Formula  Space group  Case  Theory  Remark  Result
Mg3B5C  P-6m2, #187  spin-orbit: if heavy  r2SCAN  -  minimum over directions of the phonon-limited resistivity ρ at room temperature (r2SCAN, with SOC correction if any) 5.56 uOhm cm; resistivity along the most resistive direction divided by that along the least resistive (r²SCAN, any spin-orbit correction included) 1.92; Ziman resistivity ρe-ph at T = 77 K (r²SCAN plus SOC correction, if any) 0.11 uOhm cm; temperature coefficient of the phonon-limited resistivity at room temperature (r2SCAN, with any spin-orbit correction) 0.661 % per K; Drude momentum relaxation time of electrons at room temperature in r2SCAN, with any spin-orbit coupling correction included 19.9 fs; plasma frequency (r2SCAN, with any SOC correction) 6.09 eV
L12 InMg3(100) surface  -  -  r2SCAN  -  surface energy σ 0.8 J/m2
Ta3CeSe6  P6322, #182  -  HSE06  -  calculated min. direct gap 0.91 eV
BeZrY2B5(10-12) surface  P-6m2, #187  -  r2SCAN  -  surface energy σ 1.8 J/m2
Ti3Ge(001) surface  Cmcm, #63  -  r2SCAN  -  work function Φ 4.1 eV
ordered CaTa0.5Nb0.5N2  P2/m, #10  -  r2SCAN  -  ρ 7.05 g/cm³; decomposition energy (negative if stable) 38 meV per atom; DOS at EF 0.35 per eV per atom
ordered Ga0.5Al0.5BAs2  I-4, #82  -  HSE06  -  calculated E_gap 1.6 eV
Mo3Hf2Si(11-22) surface  P63/mmc, #194  -  r2SCAN  -  surface energy σ 2.5 J/m2
V2B3  Cmcm, #63  -  r2SCAN  -  K0 294 GPa
defect chalcopyrite Ga2CdTe4  -  -  DD-r2SCANH with spin-orbit coupling  -  DD-r2SCANH minimum direct gap minus fundamental gap 0.04 eV
SnPtO4  Pmn21, #31  -  r2SCAN  -  largest eigenvalue of κ_lat (r2SCAN, phonon BTE, T = 300 K) 51.68 W/m·K
Au3Cs2  Immm, #71  -  r2SCAN  -  width of the energy window where the principal components of Re ε differ in sign 0.44 eV; C* 5; color coordinate L* 64; CIELAB a* 5; b* (yellowness/blueness) -2; minimum plasma energy over polarizations 1.33 eV
Cs2Ge2Te5  P213, #198  temperature: 300  Boltzmann equation in PET-MAD, on a structure that the potential relaxed and DFT didn't  -  isotropic average of the lattice thermal conductivity κl at room temperature from MLP-based BTE calculations 0.16 W/m·K; lattice thermal conductivity along the most conductive direction at room temperature from the Boltzmann transport equation with a machine-learned potential 0.16 W/m·K; MLIP-BTE phonon thermal conductivity at room temperature, minimised over all directions 0.16 W/m·K; κL,max/κL,min at room temperature (MLIP, BTE) 1.00; average lattice thermal conductivity without isotope scattering at room temperature from the Boltzmann transport equation with a machine-learned interatomic potential 0.16 W/m·K; mean relative phonon linewidth at room temperature (BTE, machine-learning potential) 7.82 %
CrPb3O6  P-1, #2  -  HSE06  -  heat of formation -1.3 eV per atom
CdNaPO4  Pnma, #62  -  r2SCAN+rVV10  -  K0 91 GPa
Ga4Zn2O7F  R3m, #160  -  r2SCAN  -  minimum plasma energy over polarizations 3.20 eV; principal plasma energy ratio ħω_p,mid/ħω_p,max 1; solar absorptance of a flat surface 55 %; visible light transmittance of a film 10 nm thick 98 %; negative of the ratio of the real to the imaginary part of the permittivity at 633 nm 0.00; reflectance R at λ = 633 nm 6 %
MoTiN2  P63/mmc, #194  -  r2SCAN  -  calculated E_gap 0.0 eV
Al2Ga3YLa2O12  I41/acd, #142  temperature: 300  r2SCAN  -  κL along c at room temperature (r2SCAN-BTE) 7.47 W/m·K
CdRhSr2  Fm-3m, #225  -  r2SCAN  -  avg. imaginary dielectric constant from band-to-band transitions (800–2500 nm) 20.9; mean absorption cross section per unit volume of a small sphere in water at wavelengths from 700 to 1350 nm 6.2 μm² per μm³; mean absorption cross section per unit volume of a small sphere in water at wavelengths from 400 to 700 nm 35.2 μm² per μm³
Al2Ag5Ni(110) surface  P4/mmm, #123  non-spin-polarized  r2SCAN  -  surface energy σ 1.2 J/m2
NbO2  P21/c  (10-1) surface  r2SCAN+rVV10  -  work function Φ 4.7 eV
ZnGeN2  Pmc21  -  r2SCAN  -  ρ 6.09 g/cm³; decomposition energy (negative if stable) 27 meV per atom; atomization energy per atom 4.04 eV per atom
Ag2CaSi2  P4/nmm, #129  -  r2SCAN  -  ρ 5.37 g/cm³; decomposition energy (negative if stable) 157 meV per atom; atomization energy per atom 3.58 eV per atom; DOS at EF 0.36 per eV per atom
ordered ZnTe0.75S0.25(110) surface  Pmn21, #31  -  r2SCAN  -  surface energy σ 0.3 J/m2
Li5Ir4F  P2/m  -  r2SCAN+rVV10  the magnetic order is undecided  total magnetic moment per atom 0.0 μB/atom
CsB2PO6(010) surface  Pna21, #33  -  r2SCAN  -  E_vac − E_VBM 6.1 eV
Al2Ga2Au3CuTe8  P-4, #81  temperature: 600, bands: hse06, doping: 19  r2SCAN's bands fitted to HSE06's (with spin-orbit coupling)  -  bandgap of the input band structure (HSE06 with spin-orbit coupling, negative if the bands overlap) 0.82 eV
Ga2CdAg3  P-62m, #189  -  r2SCAN  -  total magnetic moment per atom 0.0 μB/atom
GaLiGe2N4  Pc, #7  -  HSE06  -  calculated E_gap 4.0 eV
PdFeP  P-62m, #189  -  r2SCAN  -  highest magnetic moment on any atom 2.17 μ_B; magnetization 0.00 T; unsigned degree of spin polarisation at EF 0.00 %; energy of the lowest non-ferromagnetic order relative to the ferromagnetic state -82 meV per magnetic atom
Ta17TiC9  R3m, #160  -  r2SCAN  -  mean atomic volume 14 Å3/atom
Ag3Ge5P6  I-43m, #217  carriers: holes  HSE06 with spin-orbit coupling where it matters, at 300 K  -  valence-band DOS effective mass md* from HSE06 5.22 m0